First-principles data

When ordered Mg0.25Zn0.75S in Pm, No. 6 is calculated with r²SCAN shifted to the HSE06 gap, the refractive index along the c axis at 589 nm is 2.27, the n (E ∥ b, λ = 589 nm) is 2.28 and the n (E ∥ a, λ = 589 nm) is 2.28.